ScNbO4 (space group P-4m2) / r²SCAN / heat of formation: -3.3 eV/atom
ZrAg3 (space group Pm-3m) / PBEsol / heat of formation: 0.2 eV/atom
LaPd4Zn (space group P-6m2) / LDA (remark: doubtful: it includes the strain energy of another functional's geometry) / heat of formation: -0.6 eV/atom
Sc2Ag (space group I4/mmm) / AM05 / heat of formation: -0.2 eV/atom
Hg3Cd2S5 (space group R3m) / rMS-RPBEl (remark: doubtful: it includes the strain energy of another functional's geometry) / heat of formation: -0.3 eV/atom
CaMgCd2Al2 (space group P-3m1) / TM (remark: doubtful: it includes the strain energy of another functional's geometry) / heat of formation: -0.1 eV/atom
VO (space group P4/nmm) / HSE06 (remark: doubtful: it includes the strain energy of another functional's geometry) / heat of formation: -1.8 eV/atom [experimental value: VO (face-centred cubic, Fm-3m): formation enthalpy = -431.8 kJ/mol (298 K)]
NaBrF6 (space group R-3m) / HSE06 / heat of formation: -1.3 eV/atom
C6H12N2S4Sn (space group C2/c) / LDA (remark: doubtful: it relaxed to a cell whose proportions differ from the given one's by over 8%) / heat of formation: -0.3 eV/atom
Al6N5As (space group R3) / vdW-DF2 / heat of formation: -1.2 eV/atom
CuPbF6 (space group P-3) / PBEsol (remark: doubtful) / heat of formation: -1.7 eV/atom
U2Fe3Ge (space group P6_3/mmc) / r²SCAN (remark: doubtful: it includes the strain energy of another functional's geometry) / heat of formation: 0.0 eV/atom